formula; symmetry; functional; computed band-gap energy [eV]
rhombohedral BiSrSeS; R3m; DFT (LDA); 0.00